- Ag₂Mg₂In₂TeSe₅ (No. 1): PET-OMat-S (machine-learned potential) V/N 29 A^3/atom
- NiIr₂ (No. 164): LDA (VWN) density of states within about 0.2 eV of the Fermi energy 1.331 states/eV per atom, average vF 3.848 10⁵ m/s, largest local magnetic moment (spin contribution) 0.000 Bohr magnetons
- PtGaGe (No. 216): r²SCAN+rVV10 density of states within about 0.2 eV of the Fermi energy 0.315 states/eV per atom, average vF 9.701 10⁵ m/s, direction-averaged Drude plasma frequency 7.044 eV, ρ0λ averaged over transport directions 10.61 10⁻¹⁶ Ω m²
- Sc₂GeO (No. 194): MS-PBEl density of states within about 0.2 eV of the Fermi energy 0.470 states/eV per atom